According to r2SCAN, a Ga atom (bonded to 4 O; 2.93 Å from the defect) at interstitial H (charge -1; as a hydroxyl; nearest metals Zn at 2.6 Å, In at 2.8 Å, Ga at 2.9 Å, Ga at 2.9 Å and In at 3.1 Å) in amorphous InGaZnO4 of low density (5.53 g/cm³) (remark: not checked against measurements; a learned potential made the glass; it may ionize in a larger cell; metals trap two of the electrons, and in HSE06 such forms are almost never as stable as charge +1; without the cell's charged background, about 0.2 eV higher per unit of positive charge; with the core hole its sign may differ) has a ΔE_B(Ga 1s, initial state) with respect to the pristine-film Ga average of -0.04 eV and a defect-induced initial-state shift in the Ga 1s binding energy of the same atom of -0.01 eV.
At the r2SCAN level, a Ga atom (bonded to 5 O; 3.50 Å from the defect) at interstitial H (charge +1; as a hydroxyl; nearest metals Ga at 2.5 Å, Ga at 2.7 Å, Ga at 2.8 Å, Ga at 2.8 Å and Ga at 2.8 Å) in Ga2O3 with an amorphous structure (remark: not checked against measurements; a learned potential made the glass; without the cell's charged background, about 0.2 eV higher per unit of positive charge; with the core hole its sign may differ) shows a ΔE_B(Ga 1s, initial state) with respect to the pristine-film Ga average of -0.39 eV and a defect-induced initial-state shift in the Ga 1s binding energy of the same atom of 0.15 eV.
At the r2SCAN level, a Ga atom (bonded to 4 O; 2.45 Å from the defect) at interstitial H (charge -1; as H on metal; nearest metals Ga at 1.6 Å, Ga at 2.5 Å, Zn at 2.8 Å, Zn at 2.9 Å and Zn at 3.4 Å) in non-crystalline In–Ga–Zn oxide with [In]:[Ga]:[Zn] = 1:3:2 (remark: not checked against measurements; a learned potential made the glass; usually not the lowest form at this charge; includes a lasting rearrangement of the glass; without the cell's charged background, about 0.2 eV higher per unit of positive charge; with the core hole its sign may differ) shows a ΔE_B(Ga 1s, initial state) with respect to the pristine-film Ga average of -0.22 eV and a defect-induced initial-state shift in the Ga 1s binding energy of the same atom of 0.09 eV.
According to r2SCAN, a Ga atom (bonded to 6 O; 2.55 Å from the defect) at an O vacancy holding two H (charge +2; as one H on metal and a hydroxyl; the missing O was bonded to 1 In and 2 Ga; nearest metals Ga at 1.6 Å, Ga at 2.0 Å, In at 2.6 Å, Ga at 3.2 Å and Ga at 3.3 Å) in non-crystalline In–Ga–Zn oxide with [In]:[Ga]:[Zn] = 1:4:1 (remark: not checked against measurements; a learned potential made the glass; without the cell's charged background, about 0.2 eV higher per unit of positive charge; with the core hole its sign may differ) has a ΔE_B(Ga 1s, initial state) with respect to the pristine-film Ga average of -0.02 eV and a defect-induced initial-state shift in the Ga 1s binding energy of the same atom of 0.20 eV.
At the r2SCAN level, a Ga atom (bonded to 5 O; 3.61 Å from the defect) at an O vacancy (charge 0; the missing O was bonded to 1 In and 3 Ga; nearest metals In at 1.8 Å, Ga at 1.9 Å, Ga at 2.3 Å, Ga at 2.3 Å and Ga at 3.2 Å) in amorphous In-Ga oxide (In:Ga = 1:2) (remark: not checked against measurements; a learned potential made the glass; with the core hole its sign may differ) shows a ΔE_B(Ga 1s, initial state) with respect to the pristine-film Ga average of -0.25 eV and a defect-induced initial-state shift in the Ga 1s binding energy of the same atom of -0.14 eV.
At the r2SCAN level, a Ga atom (bonded to 4 O; 3.51 Å from the defect) at interstitial H (charge +1; as a hydroxyl; nearest metals Ga at 2.7 Å, In at 2.8 Å, In at 2.8 Å, In at 2.8 Å and Zn at 2.9 Å) in amorphous In-Ga-Zn oxide (In:Ga:Zn = 3:1:2) (remark: not checked against measurements; a learned potential made the glass; includes a lasting rearrangement of the glass; without the cell's charged background, about 0.2 eV higher per unit of positive charge; with the core hole its sign may differ) shows a ΔE_B(Ga 1s, initial state) with respect to the pristine-film Ga average of 0.50 eV and a defect-induced initial-state shift in the Ga 1s binding energy of the same atom of -0.01 eV.
According to r2SCAN, a Ga atom (bonded to 4 O; to 5 O without the defect; 2.59 Å from the defect) at interstitial H (charge -1; as a hydroxyl; nearest metals Zn at 2.3 Å, Zn at 2.4 Å, Ga at 2.6 Å, Ga at 2.6 Å and Ga at 2.9 Å) in Ga-Zn-O in the amorphous phase (Ga:Zn at. ratio 1:2) (remark: not checked against measurements; a learned potential made the glass; metals trap two of the electrons, and in HSE06 such forms are almost never as stable as charge +1; without the cell's charged background, about 0.2 eV higher per unit of positive charge; with the core hole its sign may differ) has a ΔE_B(Ga 1s, initial state) with respect to the pristine-film Ga average of 0.10 eV and a defect-induced initial-state shift in the Ga 1s binding energy of the same atom of -0.36 eV.